Computed values

With r²SCAN+D3(BJ), we obtain for monoclinic ordered Sn$_{0.5}$Si$_{0.5}$P in Cm a volume of 23.4 Å³ per atom.